Calculated properties

| Compound | Symmetry | Functional | Direct-transition absorption onset at α = 1 × 10⁴ cm⁻¹ [eV] | Calculated absorption threshold measured from the band-gap energy [eV] | Direct-transition absorption onset at α = 10 × 10⁴ cm⁻¹ [eV] | α at 589 nm (direct transitions only) [per μm] | Ideal solar cell efficiency for a 0.5 μm thick absorber with direct absorption only [%] |
|---|---|---|---|---|---|---|---|
| Li(H2S)(SH) | C2/m | r2SCAN+rVV10 shifted to the HSE06 gap | 5.20 | 0.09 | 5.57 | 0.00 | 0.0 |
| H₂Ni₃O₁₀RaV₂ | R3̄m | r2SCAN+U shifted to the HSE06 gap | 4.02 | 0.12 | 4.70 | 0.00 | 0.0 |